Simulation summary

Task: estimate the DFT (r2SCAN) result for S on O's site next to interstitial Cu in monoclinic HfO2 (space group P21/c) (charge +1, on the O site with 3 Hf at 2.04 to 2.14 Å) (remark: such values missed their lab check).
Answer: ΔE$_B$(O 1s) w.r.t. perfect bulk (initial-state approx., 1 atom, 4.3 Å from defect center) 0.48 eV

Q: What does DFT (r2SCAN) give for a F–Y defect pair (F$_{O}$–Y$_{Al}$) in alpha-Al$_2$O$_3$ (in the q = -1 charge state) (remark: such values missed their lab check)?
A: The ΔE$_B$(O 1s) w.r.t. perfect bulk (initial-state approx., 1 atom, 2.3 Å from defect center) is -0.94 eV, the ΔE$_B$(O 1s) w.r.t. perfect bulk (initial-state approx., 1 atom, 2.5 Å from defect center) is -0.60 eV, the ΔE$_B$(O 1s) w.r.t. perfect bulk (initial-state approx., 1 atom, 2.6 Å from defect center) is -0.67 eV, the ΔE$_B$(O 1s) w.r.t. perfect bulk (initial-state approx., 1 atom, 2.7 Å from defect center) is -0.78 eV, the ΔE$_B$(O 1s) w.r.t. perfect bulk (initial-state approx., 1 atom, 2.8 Å from defect center) is -0.59 eV and the initial-state chemical shift of the oxygen 1s binding energy, referenced to the perfect host, for the atom with the 3rd highest value among 3 distinct kinds located 3.1 Å from the centre of the defect is -0.70 eV.

Task: estimate the DFT (r2SCAN) result for a Mo–O defect pair (Mo$_{In}$–O$_{i}$) in c-In$_2$O$_3$ (charge state +1, at the In site coordinated by 6 O at 2.13–2.23 Å) (remark: such values missed their lab check).
Answer: ΔE$_B$(O 1s) w.r.t. perfect bulk (initial-state approx., 1 atom, 0.9 Å from defect center) 0.89 eV, ΔE$_B$(O 1s) w.r.t. perfect bulk (initial-state approx., 1 atom, 1.9 Å from defect center) 0.72 eV, ΔE$_B$(O 1s) w.r.t. perfect bulk (initial-state approx., 1 atom, 2.0 Å from defect center) 0.55 eV, ΔE$_B$(O 1s) w.r.t. perfect bulk (initial-state approx., 1 atom, 2.1 Å from defect center) 1.11 eV, ΔE$_B$(O 1s) w.r.t. perfect bulk (initial-state approx., 1 atom, 2.4 Å from defect center) 0.72 eV and ΔE$_B$(O 1s) w.r.t. perfect bulk (initial-state approx., 1 atom, 2.8 Å from defect center) 0.74 eV

Q: What does DFT (r2SCAN) give for Mg on Ti's site next to a vacancy of O in rutile TiO2 (space group P42/mnm) (charge 0) (remark: such values missed their lab check)?
A: The initial-state O 1s core-level binding-energy shift relative to the perfect crystal, averaged over 2 atoms 3.6 Å from the defect center is 0.05 eV, the ΔE$_B$(O 1s) w.r.t. perfect bulk (initial-state approx., 1 atom, 3.8 Å from defect center) is 0.03 eV, the ΔE$_B$(O 1s) w.r.t. perfect bulk (initial-state approx., 1 atom, 4.3 Å from defect center) is 0.47 eV and the ΔE$_B$(O 1s) w.r.t. perfect bulk (initial-state approx., 1 atom, 4.8 Å from defect center) is 0.42 eV.